Computed values

Task: estimate the PET-OMat-S (machine-learned potential) result for Vac_N⁰ (next to 3 Mo and 3 V) in Mo1 N4 Ti1 V2 (space group P3m1, No. 156) (32-atom supercell, referenced to the pure elements).
Answer: ΔEf 2.2 eV